Calculated properties

Within r2SCAN, orthorhombic Y$_{6}$Rh$_{2}$Al$_{5}$InGe$_{4}$ (Amm2) is found to have an atomic volume of 20.0 Å^3/atom.

monoclinic Zr$_{3}$InC (C2/m) was studied in PBEsol, where its bulk modulus B equals 123 GPa.